Computed values

compound  space group  system  method  remark  result
non-crystalline In–Ga–Zn oxide with [In]:[Ga]:[Zn] = 1:3:2  -  O atom (bonded to 2 Ga and 2 Zn; 2.72 Å from the defect) at an O vacancy (charge +2; the missing O was bonded to 3 Ga and 1 Zn; nearest metals Ga at 2.1 Å, Ga at 2.3 Å, Ga at 2.3 Å, Zn at 2.4 Å and Ga at 3.0 Å)  HSE06 on r2SCAN geometries  such values missed their lab check; a learned potential made the glass  ¹⁷O quadrupolar coupling constant C_Q 2.82 MHz
gaseous TiH(iPr)3  -  name: hydridotriisopropyltitanium  ωB97M-V//ωB97X-D3(BJ)  not checked against measurements  IE_v 8.31 eV; IP_ad (cation rearranges during geometry optimization) 5.57 eV; electron affinity (vertical) 0.42 eV; adiabatic electron affinity (AEA) 0.99 eV; anion VDE 1.27 eV
rutile TiO2  P42/mnm  Re on Ti's site, charge 0, spin 3/2, about D2h symmetry, nucleus: Ti with 6 O at 1.93 to 1.99 Å, 3.58 Å from the atom with the most spin, mean of 4 alike  HSE06  hardly checked against measurements for such a metal; much of the isotropic part may be the PAW potential's error; the orbital term is left out, and may be large  smallest-magnitude principal value of the ⁴⁷Ti hyperfine tensor 0.11 MHz; principal value of A(⁴⁷Ti) with the second-largest magnitude -0.16 MHz; largest-magnitude principal value of the ⁴⁷Ti hyperfine tensor -0.64 MHz; core spin-polarisation contribution to the ⁴⁷Ti Fermi contact term 0.50 MHz
reaction Ru(cod)(CO)3* → Ru(CO)3* + cod* on Ru(0001)  -  cod: 1,5-cyclooctadiene  harmonic transition-state theory on rev-vdW-DF2  this method missed its lab check on barriers; a ligand is bound by another atom than usual  log10 of the reverse rate coefficient in s⁻¹ per surface site at 300 °C, for unit coverages of the reacting species -8.8